With transition-state theory on optB88-vdW//r²SCAN+rVV10, we obtain for MoO2Cl2 adsorbed on a full inhibitor layer of aniline (bound by aniline + OH* → C6H6N* + H2O; 3.4 per nm²) on a-SiO$_{2}$ slab with 4.1 surface OH per nm² (10 Pa gas pressure, 1.45 nm² cell) (remark: not checked against measurements; one patch of a glass that a learned potential made; the slab has a lower form; with estimated vibrations) a log10 of the equilibrium fractional coverage by the intact molecule at 400 °C, ignoring reactions of -8.1.